We ran DFT-r2SCAN on the point defect Sb$_{Ru}$ in hexagonal perovskite Ru$_2$Ba$_3$NaO$_9$ (substituted fraction x = 1/4) (remark: not the ground state) and found that its maximum spin magnetic moment on a single atom is 1.302 μ_B.